When CsCeCdSe3 (space group Cmcm) is calculated with revPBE, the μ<sub>spin</sub>(Ce) is 1.01 μ_B.